DFT results

Q: What does r²SCAN+D3(BJ)-ATM give for rhombohedral YScO3 (10-11) in R-3, no. 148 (film 18.2 angstroms in thickness)?
A: The valence band maximum below the vacuum level is 4.80 eV.

Task: estimate the HSE06 hybrid DFT result for monoclinic Fe3Ni8 (001) in C2/m, no. 12 (film 8.6 angstroms in thickness).
Answer: calculated band gap Eg 0.00 eV

Task: estimate the r²SCAN+rVV10 result for Cl substituting for S (site 3 of 4) in Sn5S8Se2 in P-3m1 (1 in 24) (remark: doubtful).
Answer: substitutional energy -0.08 eV

Q: What does DFT (PBEsol) give for P2-NaCoO2 in P63/mmc, no. 194 (remark: doubtful)?
A: The electron effective mass m* is 1.06 m_e.

Q: What does HSE06+D3 give for a sheet of orthorhombic AgHS in Aem2, no. 39 (2 layers thick) (remark: doubtful)?
A: The electron effective mass m* is 0.81 m_e.

Task: estimate the HSE06 hybrid DFT result for a neutral C antisite on the Ge site (next to 2 Ge and 2 Si) in orthorhombic Ge3Si2C3 in Fmm2, no. 42 (supercell of 40 atoms).
Answer: calculated widest DOS gap near the Fermi level EF 1.107 eV and calculated E_LUMO − E_HOMO 1.107 eV

Task: estimate the PBEsol+DMFT result for a (10-10) film of FeCo4Pt (about 10 Å thick).
Answer: calculated band gap Eg 0.00 eV

Task: estimate the LAK result for a sheet of MoO2Cl2.
Answer: valence band maximum below the vacuum level 8.57 eV